I2 S1 Sb2 Se1 [Pm, No. 6]
functional: rVV10
V/N: 34.2 Å³/atom

Ga1 Ni3 Zn3 [R3̄m, No. 166]
functional: BLYP
average DOS within approximately ±0.4 eV of the Fermi level: 0.406 states/eV per atom

As1 C2 Hf4 Sb1 [P6̄m2, No. 187], zirconium atom occupying a hafnium lattice site (ZrHf) (site 1 of 2), sublattice concentration 1/16
functional: BEEF-vdW
average DOS within approximately ±0.4 eV of the Fermi level: 0.432 states/eV per atom

Cr2 V1(010) surface [Cmcm, No. 63], 18.2 Å thick layer
functional: r2SCAN meta-GGA
E_surf: 3.25 J m-2

A15 Cr₃Ge, tin atom occupying a germanium lattice site (SnGe), sublattice concentration 1/8
functional: rSCAN
average DOS within approximately ±0.4 eV of the Fermi level: 0.753 states/eV per atom

Cr3 Hf2 W1 [R3̄m, No. 166], neutral chromium on the hafnium site (CrHf), cell size N_atoms = 24
functional: r2SCAN+rVV10
remark: doubtful
average DOS within approximately ±0.4 eV of the Fermi level: 0.671 states/eV per atom
total magnetization of the cell: 0.007 μB
highest spin moment of any atom: 2.947 μB

Hf4 N4 V1 [I4/m, No. 87]
functional: r2SCAN+SOC
average DOS within approximately ±0.2 eV of the Fermi level: 0.345 states/eV per atom

Rh4PtGa5 [P4/mmm], (101) surface, 8.6 Å film
functional: HSEsol
workfunction: 3.90 eV

BaAs2P [C2/m], Si substituting for P, 1 in 8
functional: r2SCAN+SOC
computed maximum bandgap in the neighbourhood of the Fermi energy: 0.713 eV
computed gap between the highest occupied and lowest unoccupied levels: 0.000 eV

Zr₃AlC₂ MAX phase, cadmium atom occupying a zirconium lattice site (CdZr) (6-fold site), sublattice concentration 1/18
functional: DFT (PBEsol)
energy of substitution: 5.87 eV

CdHg2Zn2Se5 [Imm2], (100) surface, 4.2 Å film
functional: vdW-DF2
conduction band minimum below the vacuum level: 3.80 eV

BaCaPtAl [R3m], La substituting for Ba, 1 in 7
functional: r2SCAN meta-GGA
average DOS within approximately ±0.4 eV of the Fermi level: 0.862 states/eV per atom

Nb2 Si8 Ti1 Zr1 [C222, No. 21]
functional: DFT (PBEsol)
V/N: 14.6 Å³/atom

La2Rh4InSn3 [P-4m2], neutral In interstitial, 30-atom cell, from the pure elements
functional: MACE-MPA-0 (machine-learned potential)
formation enthalpy: 1.35 eV

Cu1 In1 Y4 [P2₁/m, No. 11], scandium atom occupying an yttrium lattice site (ScY) (12-fold site), sublattice concentration 1/16
functional: DFT (PBEsol)
average DOS within approximately ±0.4 eV of the Fermi level: 1.044 states/eV per atom

Al2 Ge1 La8(001) surface [C2/m, No. 12], 13.4 Å thick layer
functional: HSEsol
workfunction: 2.75 eV